First-principles data

Formula	Case	Theory	Remark	+2/+1 CTL referenced to the 4H-SiC VBM [eV]	E_CBM − ε(+2/+1) in 4H-SiC [eV]	E(+2/+1) − E_V, with E_V of amorphous SiO₂ [eV]	CTL (+2/+1) depth below the a-SiO₂ CBM [eV]	+1/0 CTL referenced to the 4H-SiC VBM [eV]	E_CBM − ε(+1/0) in 4H-SiC [eV]
interstitial O near the interface of SiO2 on 4H-SiC(1-100)	0.1 Å into the amorphous SiO2 from interface 2, bonded to 1 C + 2 Si at charge +2, bonded to 2 Si at charge -2	HSE	one site in one model; this method missed its lab check	0.28	2.86	2.77	4.70	0.99	2.14